Formula & System & Functional & Remark & Result \\
\hline
amorphous SiO2 with 4.1 OH/nm² & reaction O-H* + MoO2Cl2 → O-MoO2Cl* + HCl at a full inhibitor layer of tris(dimethylamino)(methyl)silane (bound by SiMe(NMe2)3 + H* → SiC5H15N2* + C2H7N; 1.4 per nm²), 1.45 nm² periodic slab, gas held at 10 Pa & transition-state theory on r²SCAN+rVV10 & not checked against measurements; one patch of a glass that a learned potential made; the slab has a lower form; with estimated vibrations & Arrhenius activation energy of the reaction from the adsorbed state (400 °C) 0.66 eV; log10 of the prefactor of the reaction from the adsorbed state in s⁻¹ (400 °C) 13.2; log10 of the rate constant of the reaction from the adsorbed state in s⁻¹ (400 °C) 8.3; log10 of the reverse rate constant in s⁻¹ (400 °C) 12.4; log10 of the reaction probability per collision (400 °C) -5.4 \\
bare TiN(100) & reaction [C2H5O]* + Ru(PhEt)(Et-chd) → [C2H5O]Ru(PhEt)* + Et-chd (Ru(PhEt)(Et-chd) = (1-ethyl-1,4-cyclohexadiene)(ethylbenzene)ruthenium) at a full inhibitor layer of ethanol (bound by EtOH → C2H5O* + ½ H2; 6.7 per nm²), 1.78 nm² cell, gas at 10 Pa & transition-state theory on rev-vdW-DF2//r²SCAN+rVV10 & not checked against measurements; from a constrained structure, not a true saddle; its electronic state is in doubt; with estimated vibrations & Arrhenius activation energy of the reaction from the adsorbed state (250 °C) 6.09 eV; log10 of the rate constant of the reaction from the adsorbed state in s⁻¹ (250 °C) -44.8 \\
pristine W(110) & reaction Hf(MeCp)2Me(OMe) → C14H19HfO* + H* (by C-H scission; Hf(MeCp)2Me(OMe) = methoxo(methyl)bis(methylcyclopentadienyl)hafnium) at a full inhibitor layer of aniline (bound by aniline → C6H6N* + ½ H2; 2.0 per nm²), 1.48 nm² periodic slab, gas held at 10 Pa & transition-state theory on rev-vdW-DF2//r²SCAN+rVV10 & not checked against measurements; with estimated vibrations & Arrhenius activation energy of the reaction from the adsorbed state (250 °C) 0.53 eV; log10 of the rate constant of the reaction from the adsorbed state in s⁻¹ (250 °C) 5.6; log10 of the reverse rate constant in s⁻¹ (250 °C) 6.4; log10 of the reaction probability per collision (250 °C) -5.3 \\
OH- and NH-terminated β-Si3N4(0001) (6.0 OH/nm², 6.0 NH/nm²) & reaction O-H* + Hf(MeCp)2Me(OMe) → O-Hf(MeCp)2(OMe)* + CH4 (Hf(MeCp)2Me(OMe) = methoxo(methyl)bis(methylcyclopentadienyl)hafnium), 1.50 nm² periodic slab, gas held at 10 Pa & transition-state theory on HSE06-D3(BJ)//r²SCAN+rVV10 & r2SCAN+rVV10 missed its lab check on sticking probabilities; a lower path may exist; the slab has a lower form; with estimated vibrations & Arrhenius activation energy of the reaction from the adsorbed state (250 °C) 0.84 eV; log10 of the rate constant of the reaction from the adsorbed state in s⁻¹ (250 °C) 6.0; log10 of the reverse rate constant in s⁻¹ (250 °C) -9.7; log10 of the reaction probability per collision (250 °C) -3.2 \\
Cu2O(100) with 5.6 bridging OH per nm² (a model of copper's native oxide) & reaction O-H* + Hf(NMe2)4 → O-Hf(NMe2)3* + HNMe2 (Hf(NMe2)4 = tetrakis(dimethylamido)hafnium) at a full inhibitor layer of 3-hexyne (bound by hexyne + H* → C6H11*; 2.8 per nm²), less one molecule per cell,, 1.43 nm² cell, gas at 10 Pa & transition-state theory on r²SCAN+rVV10 & not checked against measurements; with estimated vibrations & Arrhenius activation energy of the reaction from the adsorbed state (250 °C) 0.51 eV; log10 of the prefactor of the reaction from the adsorbed state in s⁻¹ (250 °C) 8.6; log10 of the rate constant of the reaction from the adsorbed state in s⁻¹ (250 °C) 3.7; log10 of the reverse rate constant in s⁻¹ (250 °C) 2.9; log10 of the reaction probability per collision (250 °C) -8.3 \\
amorphous Al2O3 with 7.2 OH/nm² & reaction O-H* + Mo(PhEt)2 → O-Mo(PhEt)(PhEt·H)* (Mo(PhEt)2 = bis(ethylbenzene)molybdenum) at a full inhibitor layer of (dimethylamino)trimethylsilane (bound by SiMe3(NMe2) + H* → SiC3H9* + C2H7N; 2.7 per nm²), 1.11 nm² periodic slab, gas held at 10 Pa & transition-state theory on optB88-vdW//r²SCAN+rVV10 & not checked against measurements; a spectator ligand has slipped on or left its metal; crowded by its periodic images; one patch of a glass that a learned potential made; the slab has a lower form; with estimated vibrations & Arrhenius activation energy of the reaction from the adsorbed state (250 °C) 4.13 eV; log10 of the rate constant of the reaction from the adsorbed state in s⁻¹ (250 °C) -27.6; log10 of the forward rate per site in s⁻¹, ignoring the reverse reaction (250 °C) -31.8 \\
bare Cu(111) & reaction HfCp(NMe2)3 → C11H22HfN3* + H* (by C-H scission; HfCp(NMe2)3 = (cyclopentadienyl)tris(dimethylamido)hafnium) at a full inhibitor layer of CF3COOH (bound by CF3COOH → C2O2F3* + ½ H2; 6.1 per nm²), less one molecule per cell,, 1.48 nm² cell, gas at 10 Pa & transition-state theory on rev-vdW-DF2//r²SCAN+rVV10 & not checked against measurements; an unconfirmed saddle; the adsorbed precursor is ionized, so this holds only at about one per cell; the inhibitors move aside, over an unknown barrier; with estimated vibrations & Arrhenius activation energy of the reaction from the adsorbed state (250 °C) 0.98 eV; log10 of the rate constant of the reaction from the adsorbed state in s⁻¹ (250 °C) 3.3 \\
hydroxylated monoclinic ZrO2(-111), with 4.5 bridging OH per nm², carrying the product of Mo(CO)6 → Mo(CO)5* + CO & reaction Mo(CO)5* + H2 → Mo(CO)5(H2) (which leaves the surface), 1.33 nm² periodic slab, gas held at 10 Pa & transition-state theory on r²SCAN+rVV10 & not checked against measurements & Arrhenius activation energy of the reaction from the adsorbed state (250 °C) 0.97 eV; log10 of the prefactor of the reaction from the adsorbed state in s⁻¹ (250 °C) 12.5; log10 of the rate constant of the reaction from the adsorbed state in s⁻¹ (250 °C) 3.1; log10 of the reverse rate constant in s⁻¹ (250 °C) 10.2; Arrhenius activation energy of desorption of the gaseous product (250 °C) 0.62 eV; log10 of the prefactor of desorption of the gaseous product in s⁻¹ (250 °C) 18.2 \\
amorphous HfO2 with 6.7 OH/nm² & reaction HfCl4 → HfCl3* + Cl* at a full inhibitor layer of HCOOH (bound by HCOOH + OH* → CHO2* + H2O; 6.7 per nm²), less one molecule per cell,, 1.19 nm² periodic slab, gas held at 10 Pa & transition-state theory on rev-vdW-DF2//r²SCAN+rVV10 & not checked against measurements; from a constrained structure, not a true saddle; one patch of a glass that a learned potential made; with estimated vibrations & Arrhenius activation energy of the reaction from the adsorbed state (250 °C) 1.22 eV; log10 of the rate constant of the reaction from the adsorbed state in s⁻¹ (250 °C) 1.0; log10 of the forward rate per site in s⁻¹, ignoring the reverse reaction (250 °C) -2.9 \\
bare Si(100), with buckled dimers (p(2×2)) & reaction SiHCl3 → SiHCl2* + Cl*, 1.18 nm² cell, gas at 10 Pa & transition-state theory on r²SCAN+rVV10 & this method missed its lab check on sticking probabilities; a lower path may exist & Arrhenius activation energy of the reaction from the adsorbed state (250 °C) 0.15 eV; log10 of the prefactor of the reaction from the adsorbed state in s⁻¹ (250 °C) 11.8; log10 of the rate constant of the reaction from the adsorbed state in s⁻¹ (250 °C) 10.3; log10 of the reverse rate constant in s⁻¹ (250 °C) -8.6; log10 of the reaction probability per collision (250 °C) -2.5 \\
pristine Mo(110) & reaction MoO2Cl2 → MoOCl2* + O* at a full inhibitor layer of 1-hexyne (bound by BuCCH → C6H9* + ½ H2; 5.9 per nm²), less one molecule per cell,, 1.54 nm² periodic slab, gas held at 10 Pa & transition-state theory on rev-vdW-DF2//r²SCAN+rVV10 & not checked against measurements; from a constrained structure, not a true saddle; other bonds change too; the top may be a constrained point on the way into the layer; with estimated vibrations & Arrhenius activation energy of the reaction from the adsorbed state (400 °C) 0.36 eV; log10 of the rate constant of the reaction from the adsorbed state in s⁻¹ (400 °C) 9.5; log10 of the reverse rate constant in s⁻¹ (400 °C) -9.2; log10 of the reaction probability per collision (400 °C) -4.3 \\
pristine Ru(0001) & reaction Ru(EtCp)2 → C14H17Ru* + H* (by C-H scission; Ru(EtCp)2 = bis(ethylcyclopentadienyl)ruthenium) at a full inhibitor layer of C6H6 (bound by C6H6 → C6H6*; 2.5 per nm²), less one molecule per cell,, 1.57 nm² periodic slab, gas held at 10 Pa & transition-state theory on optB88-vdW//r²SCAN+rVV10 & not checked against measurements; the inhibitors move aside, over an unknown barrier; with estimated vibrations & Arrhenius activation energy of the reaction from the adsorbed state (250 °C) 0.71 eV; log10 of the rate constant of the reaction from the adsorbed state in s⁻¹ (250 °C) 6.0; log10 of the reverse rate constant in s⁻¹ (250 °C) 0.8; log10 of the reaction probability per collision (250 °C) -3.5 \\
amorphous Ta2O5 with 4.7 OH per nm² & reaction [C2H5O]* + MoCl5 → Cl* + [C2H5O]MoCl4 at a full inhibitor layer of ethanol (bound by EtOH + OH* → C2H5O* + H2O; 4.7 per nm²), less one molecule per cell,, 1.27 nm² cell, gas at 10 Pa & transition-state theory on optB88-vdW//r²SCAN+rVV10 & not checked against measurements; from a constrained structure, not a true saddle; one patch of a glass that a learned potential made; the slab has a lower form; the top may be a constrained point on the way into the layer; with estimated vibrations & Arrhenius activation energy of the reaction from the adsorbed state (400 °C) 0.78 eV; log10 of the rate constant of the reaction from the adsorbed state in s⁻¹ (400 °C) 6.7; log10 of the reaction probability per collision (400 °C) -2.3 \\
amorphous TiO2 with 4.1 OH/nm² & reaction O-H* + Ru(EtCp)2 → O-Ru(EtCp)* + EtCpH (Ru(EtCp)2 = bis(ethylcyclopentadienyl)ruthenium) at a full inhibitor layer of acetic acid (bound by AcOH + OH* → C2H3O2* + H2O; 4.1 per nm²), less one molecule per cell,, 1.46 nm² periodic slab, gas held at 10 Pa & transition-state theory on optB88-vdW//r²SCAN+rVV10 & not checked against measurements; an unconfirmed saddle; one patch of a glass that a learned potential made; with estimated vibrations & Arrhenius activation energy of the reaction from the adsorbed state (250 °C) 2.08 eV; log10 of the rate constant of the reaction from the adsorbed state in s⁻¹ (250 °C) -7.3; log10 of the reverse rate constant in s⁻¹ (250 °C) 0.4; log10 of the reaction probability per collision (250 °C) -13.7 \\